First-principles data

monoclinic MgLiCsTe<sub>2</sub> (No. 12) | GGA-PBEsol | bulk elastic modulus 20 GPa
tetragonal ScLaP<sub>2</sub> (No. 123) | PET-MAD-S 1.6 (machine-learned potential) | bulk elastic modulus 76 GPa
cubic Zr<sub>6</sub>ZnMgO<sub>2</sub> (No. 225) | MACE-MPA-0 (machine-learned potential) | bulk elastic modulus 121 GPa
trigonal tribarium diantimonide (No. 164) | rev-vdW-DF2 | bulk elastic modulus 27 GPa
tetragonal Ru<sub>3</sub>Ta<sub>2</sub>La (No. 123) | PET-OMAD-S (machine-learned potential) | bulk elastic modulus 170 GPa
MgSnO3 (Pm-3m) | GGA-PBEsol | bulk elastic modulus 167 GPa
tetragonal ZrGd<sub>3</sub>O (No. 115) | r²SCAN | bulk elastic modulus 63 GPa
tetragonal InRu<sub>3</sub>Nb<sub>2</sub> (No. 123) | GGA-PBEsol | bulk elastic modulus 221 GPa
YGaSe2 (R-3m) | PET-OMat-S (machine-learned potential) | bulk elastic modulus 38 GPa
orthorhombic Sn<sub>4</sub>Ru<sub>3</sub>IrLa<sub>2</sub>Ca<sub>2</sub> (No. 42) | GGA-PBEsol | bulk elastic modulus 73 GPa
rhombohedral Sn<sub>4</sub>Ge<sub>3</sub>Si<sub>3</sub> (No. 160) | PET-OMAD-S (machine-learned potential) | bulk elastic modulus 56 GPa
tetragonal CuRu<sub>2</sub>Mo (No. 123) | GGA-PBEsol | bulk elastic modulus 277 GPa